KIn2Ga2 (I4/mmm), (100) surface, 11.5 Å film by r2SCAN (remark: doubtful) -> density of states within about 0.2 eV of the Fermi level 0.397 states/eV per atom
orthorhombic NiPtGeSi(100) slab (Pmn21, orthorhombic), 3.5 Å film by PW91 -> density of states within about 0.2 eV of the Fermi level 0.621 states/eV per atom
monoclinic CoZr2P(010) slab (P21/m, monoclinic), 7.3 Å film by RPBE -> density of states within about 0.2 eV of the Fermi level 0.872 states/eV per atom
hexagonal CrP(11-20) slab (P63/mmc, hexagonal), 6.0 Å film by LDA (remark: doubtful) -> density of states within about 0.2 eV of the Fermi level 1.006 states/eV per atom
tetragonal CuSe (P4/nmm, tetragonal), ultrathin sheet, 4 layers by PBE+D3 -> density of states within about 0.2 eV of the Fermi level 0.686 states/eV per atom
orthorhombic Ni2MnScP2(010) slab (Pmc21, orthorhombic), 20.6 Å film by PBE -> density of states within about 0.2 eV of the Fermi level 0.610 states/eV per atom, spin polarisation near the Fermi level -10.87 %, largest spin moment on one atom 3.044 μB
tetragonal MnFe2 (I4/mmm, tetragonal) by PBEsol (remark: doubtful) -> density of states within about 0.2 eV of the Fermi level 1.143 states/eV per atom, mean Fermi velocity 3.231 10⁵ m/s, spin polarisation near the Fermi level -10.56 %, largest spin moment on one atom 1.497 μB
orthorhombic AlPt2Ti2As(100) slab (Pmn21, orthorhombic), 7.7 Å film by PBEsol -> density of states within about 0.2 eV of the Fermi level 0.873 states/eV per atom
TaWN2 (Imm2), (100) surface, 4.3 Å film by r2SCAN -> density of states within about 0.2 eV of the Fermi level 0.805 states/eV per atom
monoclinic Cu3Pt (C2/m, monoclinic) by PBEsol -> density of states within about 0.2 eV of the Fermi level 0.367 states/eV per atom, mean Fermi velocity 6.620 10⁵ m/s
orthorhombic NiGe (Pnma), (001) surface, 11.7 Å film by LDA -> density of states within about 0.2 eV of the Fermi level 0.482 states/eV per atom
FeNi3B2 (Fmm2), (110) surface, 3.6 Å film by PBEsol (remark: not the ground state) -> density of states within about 0.2 eV of the Fermi level 0.858 states/eV per atom, spin polarisation near the Fermi level -46.77 %, largest spin moment on one atom 2.457 μB